Formula, Symmetry, System, Method, Remark, Result
wurtzite GaN, P63mc, "interstitial Rh, net spin 2 μB at charge +1 and 1 μB at charge 0", r2SCAN, one vibration describes it poorly; from an extrapolated curve; such values missed their lab check, Huang–Rhys S of the final charge state 0 after a vertical transition at the geometry of charge state +1 99
amorphous SiO2 with 4.1 OH per nm², -, "methoxo(methyl)bis(methylcyclopentadienyl)hafnium adsorbed on a full inhibitor layer of trimethoxy(propyl)silane (bound by Si(nPr)(OMe)3 + H* → SiC5H13O2* + CH4O; 2.8 per nm²), less one molecule per cell,, 1.45 nm² cell, gas at 10 Pa", transition-state theory on ωB97M-V//r²SCAN+rVV10, not checked against measurements; one patch of a glass that a learned potential made; the slab has a lower form; with estimated vibrations, "lg θeq for molecular adsorption at 250 °C, with no reactions considered -5.9"